Formula & Space group & System & Theory & Remark & Formation enthalpy [eV/atom] & lab value \\
\hline
PdCoSi$_2$ & No. 31 & - & PBEsol & - & -0.58 & - \\
TiCoSi & No. 62 & - & PET-OMat-S (machine-learned potential) & - & -0.82 & - \\
ordered GaP$_{0.125}$As$_{0.875}$ & No. 6 & - & MS2 & doubtful: it includes the strain energy of another functional's geometry & -0.34 & - \\
lanthanum lutetium oxide (LaLuO$_3$) & No. 156 & - & revPBE & - & -3.41 & - \\
Cr$_3$Te$_4$ & - & freestanding sheet & PET-OMat-S (machine-learned potential) & - & -0.09 & - \\
NbVMoO8 & Cm & - & TPSS & doubtful: it includes the strain energy of another functional's geometry & -2.22 & - \\
4H-zinc sulfide & - & starting from P63mc structure 2 & rVV10 & doubtful: it includes the strain energy of another functional's geometry & -0.92 & ZnS (cubic, F-43m): formation enthalpy -205.2 kJ/mol (298 K) \\
sodium plumbite (Na$_2$PbO$_2$) & No. 19 & - & MACE-MPA-0 (machine-learned potential) & - & -1.36 & - \\
ordered Ta$_{0.25}$Nb$_{0.75}$O$_2$ & No. 65 & - & PBEsol & - & -2.62 & - \\
ordered Zr$_{0.5}$Ti$_{0.5}$SSe & No. 156 & - & PBE+D3(BJ)-ATM & - & -1.37 & - \\
Pb3Si4C3Ge4 & R3m & - & SevenNet-0 (machine-learned potential) & doubtful: it includes the strain energy of another functional's geometry & 0.49 & - \\
Pb$_2$HgSe$_3$ & No. 71 & - & PBE & - & -0.37 & - \\
ordered Cd$_{0.5}$Zn$_{0.5}$O & No. 123 & - & LDA & doubtful: it includes the strain energy of another functional's geometry & -1.13 & - \\
CsTiOSe & No. 25 & - & LDA & - & -1.77 & - \\
NbVAsP & Imm2 & - & vdW-DF-cx & doubtful: it includes the strain energy of another functional's geometry & -0.71 & - \\
AgAuCuIn & No. 156 & - & AM05 & doubtful: it includes the strain energy of another functional's geometry & 0.10 & - \\